DFT results

| formula | space group | case | theory | ¹⁴N quadrupole coupling constant e²qQ/h [MHz] | spin density integrated over the atom's Voronoi cell [electrons] |
|---|---|---|---|---|---|
| wurtzite AlN | P63mc | Pt_Al, charge +2, spin 1/2, about Cs symmetry, nucleus: N with 3 Al at 1.90 to 1.95 Å and 1 Pt at 1.97 Å, 1.97 Å from the atom with the most spin, mean of 2 alike | r2SCAN on HSE06 geometries | 3.34 | 0.186 |